Compound  Symmetry  Case  Functional  Remark  Result
bare Ru(0001)  -  reaction Hf(NMe2)4 → Hf(NMe2)3* + NMe2* (Hf(NMe2)4 = tetrakis(dimethylamido)hafnium) at a full inhibitor layer of trimethoxy(propyl)silane (bound by Si(nPr)(OMe)3 → SiC6H15O3* + ½ H2; 1.9 per nm²), 1.57 nm² cell, gas at 10 Pa  transition-state theory on optB88-vdW//r2SCAN+rVV10  not checked against measurements; from a constrained structure, not a true saddle; the final products' energy is unknown; with estimated vibrations  log10(net TOF / s⁻¹) at 150 °C, without competing reactions -27.7; log10(net TOF / s⁻¹) at 250 °C, without competing reactions -23.7; log10(net TOF / s⁻¹) at 350 °C, without competing reactions -20.9
Pd2Zn  Pnma  r2SCAN structure, axes b < a < c  PBEsol + Boltzmann transport with a constant relaxation time  the same calculation in r2SCAN missed its lab check on Hall coefficients for a constant mean free path  weak-field ordinary Hall coefficient at 295 K with the magnetic field along the a axis -3.09 ×10⁻¹⁰ m³/C; initial slope dρ_H/dB of the ordinary Hall resistivity for B ∥ b at 295 K (negative if electron-like) -1.86 ×10⁻¹⁰ m³/C; normal Hall coefficient at 295 K in a weak magnetic field parallel to c (negative for n-type conduction) 0.557 ×10⁻¹⁰ m³/C; 295 K ordinary Hall coeff. (low field, avg. over directions, − for electrons, + for holes) -1.46 ×10⁻¹⁰ m³/C
4H-carborundum  P63mc, No. 186  interstitial iron diffusion, path: the lowest for long-range travel within one plane, charge 0  GGA-PBEsol  a rival form or path lies close; the supercell may bias an open shell's anisotropy; not checked against measurements  strain derivative of the migration barrier for biaxial strain in the (001) plane (tensile positive) -104 meV/%; minimum strain derivative of the migration barrier over orientations, uniaxial stress along [100] (tensile strain positive) -106 meV/%; maximum strain derivative of the migration barrier over orientations, uniaxial stress along [100] (tensile strain positive) 17 meV/%
α-quartz SiO2  P3221  Pd on Si's site, in its lowest form at each charge  HSE06  not checked against measurements  relaxation volume at charge +1, Fermi level at the top of the valence band -3.8 Å3; relaxation volume at charge +1, Fermi level at the bottom of the conduction band 13.1 Å3
loss of one Rh atom from Rh(OAc) to give OAc in the gas phase  -  -  r2SCAN-D4//ωB97X-D3(BJ)  not checked against measurements; a ground state's spin is unsure; an atom's spin-orbit lowering may be too small  BDE at 0 K 3.34 eV
gaseous ReBr4⁻  -  quintet, anion of: rhenium tetrabromide  ωB97X-D3(BJ)  -  energy of zero-point vibrations 0.082 eV; lowest harmonic vibrational frequency 24 1/cm; maximum harmonic wavenumber ν̃_max 254 1/cm
bixbyite indium sesquioxide  -  interstitial chlorine diffusion, path: the lowest for long-range travel, charge -1  r²SCAN  not checked against measurements  migration barrier 1.95 eV; migration volume (positive if pressure raises the barrier) -2.7 Å3; minimum ∂Em/∂ε_biax over orientations, (001) plane, tensile strain positive -18 meV/%; rate of change of the diffusion barrier with equibiaxial tensile strain in the (001) plane, highest value over orientations 112 meV/%; minimum strain derivative of the migration barrier over orientations, uniaxial stress along [110] (tensile strain positive) -37 meV/%; maximum strain derivative of the migration barrier over orientations, uniaxial stress along [110] (tensile strain positive) 52 meV/%
cubic calcium difluoride  Fm-3m, No. 225  vacancy–vacancy complex (VCa–VF), in its lowest form at each charge  r²SCAN  not checked against measurements  relaxation volume at charge -1, Fermi level at the top of the valence band 9.1 Å3; relaxation volume at charge -1, Fermi level at the bottom of the conduction band -1.7 Å3; dE_f/dε_∥ ((001) biaxial strain, tension positive, charge state -1, EF = E_VBM) -73 meV/%; strain derivative of the defect formation energy for uniaxial stress along [110] (tensile strain positive), charge state -1, EF at the VBM, minimum over defect orientations -29 meV/%; max ∂E_form/∂ε for [110] uniaxial stress, tension positive, maximum taken over orientations, charge state q = -1, εF = VBM -10 meV/%
gaseous AlH(OtBu)  -  name: (tert-butoxo)hydridoaluminium  ωB97M-V without VV10//ωB97X-D3(BJ)  not checked against measurements  static isotropic electronic polarizability α_iso 13.9 Å3
loss of H⁻ from SiHF2Br on gas-phase electron attachment to leave neutral SiF2Br  -  -  r2SCAN-D4//ωB97X-D3(BJ)  not checked against measurements  thermochemical threshold at 0 K 3.17 eV
intergranular diffusion of O in fcc Rh along the (321)[-111] symmetric tilt CSL boundary (Σ7)  -  -  GGA-PBEsol  the same calculation in r2SCAN missed its lab check  oxygen interstitial migration energy in the [-111] direction 0.64 eV; oxygen interstitial migration energy in the [1-45] direction 1.00 eV
amorphous phase of InGaZnO4 (3 K/ps quench)  -  O atom (bonded to 1 Ga and 3 Zn; to 2 Ga and 2 Zn without the defect; 2.49 Å from the defect) at an O vacancy holding one H (charge -1; as H on metal; the missing O was bonded to 2 Ga and 2 Zn; nearest metals Zn at 1.3 Å, Zn at 1.6 Å, Ga at 2.3 Å, In at 2.8 Å and Ga at 3.2 Å)  r²SCAN  such values missed their lab check; a learned potential made the glass; it may ionize in a larger cell; metals trap two of the electrons, and in HSE06 such forms are almost never as stable as charge +1  ¹⁷O quadrupolar coupling constant C_Q 3.39 MHz; EFG asymmetry parameter η 0.44
cubic carbon  Fd-3m, No. 227  nitrogen–vacancy complex (NC–VC), in the lowest form on its migration path  r²SCAN  this method missed its lab check  V_rel (q = 0) 0.1 Å3
O vacancy in amorphous In–Ga–Zn–O with a cation ratio In:Ga:Zn of 1:1:4  -  156-atom sample no. 1  HSE06 (relaxed in HSE06) + transition-state theory with r2SCAN prefactors  a learned potential made the glass; not checked against measurements; the highest saddle's energy is only estimated  log10 D (cm²/s) at 100 °C, EF at the CBM, with trapping in charge state 0 -24.2; log10 D (cm²/s) at 200 °C, EF at the CBM, with trapping in charge state 0 -19.4; log10 D (cm²/s) at 300 °C, EF at the CBM, with trapping in charge state 0 -16.3; log10 D (cm²/s) at 400 °C, EF at the CBM, with trapping in charge state 0 -14.1
hydrogenated amorphous carbon (a-C:H) with 36% H (modelled as C96H54)  -  one HCl molecule, at one cell's bottleneck, in a ring of 27 C atoms, centred 1.48 Å from the nearest atom of the undisturbed glass, closest contact H to C 1.45 Å  rev-vdW-DF2 on r2SCAN+rVV10 geometries  not checked against measurements; the glass is a bond-switching model; for the intact gas, which may also react with the glass  permeation barrier (highest point on the lowest-barrier path through the glass, relative to the free gas) 3.55 eV; migration barrier from the lowest-energy site to the highest saddle point on the most favorable path through the glass 4.01 eV
Si(111) with hydrogen termination  -  reaction SiHCl(g) + H* → SiH2Cl* (insertion in a surface bond) at a surface Si atom, 1.15 nm² cell  r2SCAN+rVV10  not checked against measurements  energy of adsorption of the unreacted species (exothermic taken as negative) -0.77 eV; ΔE_rxn (separated reactants → product) -2.55 eV